Calculated properties

With r2SCAN+U, we obtain for MgFeTi4O10 in Amm2 a mean Bader charge (Mg) of 1.77 e, a mean Bader charge (Fe) of 1.52 e, a mean Bader charge (Ti) of 2.38 e and a mean Bader charge (O) of -1.28 e.
Calculations on cubic Br6 K2 S1 in Fm-3m, cubic with r2SCAN+rVV10 yield a mean Bader charge (K) of 0.88 e, a mean Bader charge (S) of 0.51 e and a mean Bader charge (Br) of -0.38 e.
Calculations on tetragonal Cr1 Ir1 Rh1 in I4mm, tetragonal with DFT (r2SCAN) yield a mean Bader charge (Cr) of 0.92 e, a mean Bader charge (Rh) of -0.38 e and a mean Bader charge (Ir) of -0.54 e.
Calculations on tetragonal Co1 Ga4 Ti5 in P4/mmm, tetragonal with DFT (r2SCAN) yield a mean Bader charge (Ti) of 1.03 e, a mean Bader charge (Co) of -1.30 e and a mean Bader charge (Ga) of -0.97 e.
Calculations on Na2BaAs4 in C2/c with r2SCAN+rVV10 yield a mean Bader charge (Na) of 0.83 e, a mean Bader charge (Ba) of 1.33 e and a mean Bader charge (As) of -0.75 e.
Calculations on monoclinic Au3 Cs3 Ga1 in C2/m, monoclinic with DFT (r2SCAN) yield a mean Bader charge (Cs) of 0.71 e, a mean Bader charge (Au) of -0.83 e and a mean Bader charge (Ga) of 0.34 e.
Calculations on monoclinic Cu1 La2 Ru1 in P2_1/m, monoclinic with DFT (r2SCAN) yield a mean Bader charge (La) of 1.17 e, a mean Bader charge (Ru) of -1.49 e and a mean Bader charge (Cu) of -0.85 e.
With DFT (r2SCAN), we obtain for orthorhombic Pd3 Rb2 S6 Zr1 in Fmmm, orthorhombic a mean Bader charge (Rb) of 0.86 e, a mean Bader charge (Pd) of 0.29 e, a mean Bader charge (Zr) of 2.12 e and a mean Bader charge (S) of -0.78 e.
With r2SCAN+rVV10, we obtain for orthorhombic As2 Mg1 Pb2 in Cmc2_1, orthorhombic a mean Bader charge (Mg) of 1.59 e, a mean Bader charge (Pb) of 0.57 e and a mean Bader charge (As) of -1.36 e.
Calculations on monoclinic Bi2 Co1 O6 Ti1 in Pm, monoclinic with r2SCAN+U yield a mean Bader charge (Bi) of 1.93 e, a mean Bader charge (Co) of 1.40 e, a mean Bader charge (Ti) of 2.30 e and a mean Bader charge (O) of -1.26 e.
Calculations on orthorhombic Cu2 Gd2 Tl1 in Cmmm, orthorhombic with DFT (r2SCAN) yield a mean Bader charge (Gd) of 1.43 e, a mean Bader charge (Cu) of -0.87 e and a mean Bader charge (Tl) of -1.11 e.
With DFT (r2SCAN), we obtain for orthorhombic Ni2 Si3 Sr3 in Cmcm, orthorhombic a mean Bader charge (Sr) of 1.29 e, a mean Bader charge (Ni) of -0.84 e and a mean Bader charge (Si) of -0.73 e.
Calculations on orthorhombic Au3 Lu1 in Pmmn, orthorhombic with DFT (r2SCAN) yield a mean Bader charge (Lu) of 1.82 e and a mean Bader charge (Au) of -0.61 e.
Calculations on orthorhombic Ag2 La1 in Cmcm, orthorhombic with DFT (r2SCAN) yield a mean Bader charge (La) of 1.28 e and a mean Bader charge (Ag) of -0.64 e.
With DFT (r2SCAN), we obtain for tetragonal Ga6 La1 in P4/nbm, tetragonal a mean Bader charge (La) of 1.36 e and a mean Bader charge (Ga) of -0.23 e.
Calculations on monoclinic Br3 Cs1 Hg1 in C2/c, monoclinic with r2SCAN+rVV10 yield a mean Bader charge (Cs) of 0.87 e, a mean Bader charge (Hg) of 0.71 e and a mean Bader charge (Br) of -0.53 e.
With DFT (r2SCAN), we obtain for CaNi2Si in P63/mmc a mean Bader charge (Ca) of 1.40 e, a mean Bader charge (Ni) of -0.64 e and a mean Bader charge (Si) of -0.11 e.
Calculations on monoclinic Ag5 Cl12 In2 in C2/m, monoclinic with r2SCAN+rVV10 yield a mean Bader charge (Ag) of 0.68 e, a mean Bader charge (In) of 1.73 e and a mean Bader charge (Cl) of -0.57 e.
Calculations on tetragonal Hf1 Mg2 Pd3 in P4/mmm, tetragonal with DFT (r2SCAN) yield a mean Bader charge (Mg) of 1.58 e, a mean Bader charge (Hf) of 1.71 e and a mean Bader charge (Pd) of -1.62 e.
Calculations on monoclinic Ce1 Na2 Sr1 Te4 in P2/m, monoclinic with r2SCAN+rVV10 yield a mean Bader charge (Na) of 0.85 e, a mean Bader charge (Sr) of 1.46 e, a mean Bader charge (Ce) of 1.72 e and a mean Bader charge (Te) of -1.22 e.
Calculations on tetragonal Ca1 La1 Rh2 in P4/mmm, tetragonal with DFT (r2SCAN) yield a mean Bader charge (Ca) of 1.29 e, a mean Bader charge (La) of 1.26 e and a mean Bader charge (Rh) of -1.28 e.
Calculations on tetragonal Cr1 Mg6 Ni1 O8 in P4/mmm, tetragonal with r2SCAN+U yield a mean Bader charge (Mg) of 1.75 e, a mean Bader charge (Ni) of 1.19 e, a mean Bader charge (Cr) of 1.46 e and a mean Bader charge (O) of -1.64 e.
With DFT (r2SCAN), we obtain for rhombohedral Bi2 O12 S3 in R-3, rhombohedral a mean Bader charge (Bi) of 2.24 e, a mean Bader charge (S) of 4.10 e and a mean Bader charge (O) of -1.40 e.
Calculations on Pd2PtSe4 in Imma with DFT (r2SCAN) yield a mean Bader charge (Pd) of 0.20 e, a mean Bader charge (Pt) of 0.17 e and a mean Bader charge (Se) of -0.14 e.